Task: estimate the revPBE result for rock-salt EuTe (space group Fm-3m) (remark: the same as its TO mode, since it is a metal in this method).
Answer: Γ-point LO phonon wavenumber 101 cm⁻¹
In the lab, EuTe (phase not stated) shows a zone-centre LO phonon of 145 cm⁻¹ (1.8 K, resonant Raman scattering).

Q: What does HSE06 hybrid DFT give for LiV3O8 (space group P21/m) (remark: the highest of several in any direction)?
A: The Γ-point LO phonon wavenumber is 1117 cm⁻¹.

Q: What does revPBE give for scheelite-type BaMoO4 (space group I41/a) (remark: the highest of several in any direction)?
A: The Γ-point LO phonon wavenumber is 870 cm⁻¹.

Task: estimate the DFT (PBEsol) result for anatase TiO2 (space group I41/amd) (remark: the highest of several in any direction).
Answer: Γ-point LO phonon wavenumber 841 cm⁻¹